Calculated properties

Crystal & Symmetry & Case & experimental value & Theory & Result \\
\hline
trigonal Fe₇Ni₂ & P-3m1, no. 164 & - & - & PBEsol & elastic stiffness constant C44 67.96 GPa; isotropic Poisson ratio (VRH) 0.318; polycrystalline longitudinal sound velocity 5.990 km/s; transverse sound velocity vt of the polycrystalline aggregate 3.094 km/s; elastic Debye temperature θD 462.2 K \\
monoclinic Zr₄AsSe₅ & C2/m, no. 12 & - & - & LDA & average DOS within approximately ±0.2 eV of the Fermi level 0.420 states/eV per atom \\
monoclinic PdPt₆ & C2/m, no. 12 & - & - & EAM (force field) & bulk modulus B0 282 GPa \\
orthorhombic MoO₃ & Cmcm, no. 63 & uniaxially strained by +0.5% along [010] & unstrained MoO3 (Pnma): band gap 2.9 eV & HSE06 & calculated E_gap 1.1 eV \\